Simulation summary

Formula  Space group  System  measured  Theory  Remark  Result
ordered Mg₀.₇₅Cd₀.₂₅O  Cm, No. 8  at a pressure of 2 GPa  -  LDA  -  theoretical band gap 1.2 eV
Rb2CuNiF6  Fm-3m  -  -  PBE+U  -  largest spin moment on one atom 1.800 μB
PtHfSe₂Te₂  P2/m, No. 10  -  -  PET-OMAD-S (machine-learned potential)  doubtful: it includes the strain energy of another functional's geometry  energy of formation -0.6 eV/atom
Sb  Pm-3m  started as P21/m  Sb (rhombohedral, R-3m): longitudinal speed of sound 3140 m/s (293 K), Debye temperature 211 K; Sb (α-As type, R-3m): Poisson's ratio 0.25, transverse speed of sound 1800 m/s, or 1.8 km/s  PET-MAD-S 1.6 (machine-learned potential)  -  Poisson's ratio (Hill average) 0.290; longitudinal speed of sound in a polycrystal 3.550 km/s; transverse speed of sound in a polycrystal 1.932 km/s; elastic Debye temperature 208.2 K
CuZn2ScSe4  I-42m  -3% biaxial strain in the (001) plane  -  PBE  doubtful  mean in-plane stress, positive in tension -1.718 GPa
WCoP  Pnma, No. 62  sheared by +3% between the [100] and [010] axes  -  PBE  doubtful: the average over energy may be far from the value at the Fermi level itself, and can even change the other way  density of states within about 0.4 eV of the Fermi level 0.640 states/eV per atom
TaTiC₂  R-3m, No. 166  uniaxially strained by +0.8% along [1-100]  -  PBEsol  -  volume 11 Å³/atom
MoVTe₄  P2/m, No. 10  -  -  PBEsol  -  volume 25 Å³/atom
Al₂LuLaO₆  R32, No. 155  -  -  PBE  doubtful  mean electron mass 1.82 m_e
Sb₂Se₂Te  R3m, No. 160  -  -  PET-OMAD-S (machine-learned potential)  doubtful: it includes the strain energy of another functional's geometry  energy of formation -0.2 eV/atom
CdPbS₂  P4/mmm, No. 123  in the SnCdS₂ lattice  -  rVV10  -  theoretical band gap 0.0 eV
Sc3Y2N5  I4/mmm  -  -  PBEsol  -  energy of formation -1.9 eV/atom
ordered Cd₀.₇₅Zn₀.₂₅S  Cm, No. 8  uniaxially strained by +2.4% along [100]  -  PBEsol  -  volume 23 Å³/atom
InHg₂AgY₄  R-3m, No. 166  sheared by +2.25% between the [0001] and [11-20] axes  -  PET-OMat-S (machine-learned potential)  -  energy relative to the unstrained cell 0.794 meV/atom; shear stress 0.443 GPa
ZrHfCN  P3m1, No. 156  uniaxially strained by -1.2% along [1-100]  -  r2SCAN  -  volume 12 Å³/atom
GaAl2B3N6  P3m1  -  -  HSE03  -  theoretical smallest direct gap 4.915 eV